Simulation summary

When Pb7S4Se3 (R-3m, No. 166) (R-3m order with 14% unlike pairs) is calculated with PET-OMat-S (machine-learned potential), the relative energy taking the R-3m atomic ordering with 29% unlike-species pairs as zero is -0.408 meV per atom.
When Al3Sc4N7 (R-3m, No. 166) (R-3m order with 14% unlike pairs) is calculated with SCAN (remark: doubtful: it includes the strain energy of another functional's geometry), the relative energy taking the R-3m atomic ordering with 29% unlike-species pairs as zero is 4.535 meV per atom.